{"formula": "monoclinic As2SiMoO8", "sg": "No. 6", "xc": "HSE06@PBE", "theoretical electronic band gap [eV]": 3.15}
{"formula": "hexagonal tantalum diboride", "sg": "No. 194", "xc": "r²SCAN+rVV10", "theoretical electronic band gap [eV]": 0.00, "experiment": "TaB2 (P6/mmm): band gap 0 eV (metallic, no gap)"}